At the r²SCAN level, Si-site Rh impurity at the 90-degree Shockley partial dislocation in Si (#227) (Burgers vector 1/6⟨112⟩, line along ⟨110⟩, glide plane (111), core structure: glide set, with the single-period reconstruction, one defect per 15.4 Å of line) (remark: not checked against measurements) shows a charge transition level ε(0/-1) at the dislocation core, relative to the bulk VBM of 0.19 eV, a (+1/0) transition level above the bulk valence band maximum for the defect in bulk material of 0.43 eV and a (0/-1) transition level above the bulk valence band maximum for the defect in bulk material of 0.72 eV.
At the r²SCAN level, interstitial hydrogen at the 90° Shockley partial with an silicon core in C1 Si1 (#216) (Burgers vector 1/6⟨112⟩, line along ⟨110⟩, glide plane (111), core structure: glide set, with the double-period reconstruction, one defect per 12.3 Å of line) (remark: not checked against measurements) shows a charge transition level ε(+1/-1) at the dislocation core, relative to the bulk VBM of 1.67 eV and a (+1/-1) transition level above the bulk valence band maximum for the defect in bulk material of 1.30 eV.